Calculated properties

| Crystal | Space group | System | Method | G$_{VRH}$ [GPa] | VRH Young's modulus [GPa] | Poisson's ratio (Hill) | Longitudinal sound velocity v$_{l}$ (polycrystalline) [km/s] | Isotropic aggregate V$_{S}$ [km/s] | Debye temperature from elastic constants [K] | experiment |
|---|---|---|---|---|---|---|---|---|---|---|
| RbKCl2 | P4/mmm | 1 + 1 superlattice | r²SCAN+D3(BJ) | 13.85 | 34.84 | 0.258 | 3.812 | 2.178 | 237.9 | K0.5Rb0.5Cl (alloy, rock salt, Fm-3m): shear modulus 8.34 GPa (300 K, Hill average from single-crystal constants, resonance), Poisson's ratio 0.288 (300 K, Hill average from single-crystal constants, resonance), longitudinal speed of sound 3.393 km/s (300 K, Hill average from single-crystal constants, resonance), transverse speed of sound 1.851 km/s (300 K, Hill average from single-crystal constants, resonance), Debye temperature 191 K (300 K, from elastic constants, Hill average from single-crystal constants, resonance) |